Computed values

## amorphous HfO2 with 6.7 OH per nm², reaction O-H* + Hf(OiPr)4 → O-Hf(OiPr)3* + iPrOH (Hf(OiPr)4 = tetraisopropoxohafnium) at a full inhibitor layer of aniline (bound by aniline + OH* → C6H6N* + H2O; 4.2 per nm²), less one molecule per cell,, 1.19 nm² cell
HSE06-D3(BJ)//r²SCAN+rVV10 results
remark: not checked against measurements; crowded by its periodic images; from a constrained structure, not a true saddle; one patch of a glass that a learned potential made; the true top may be higher
activation barrier (from the adsorbed state): 1.08 eV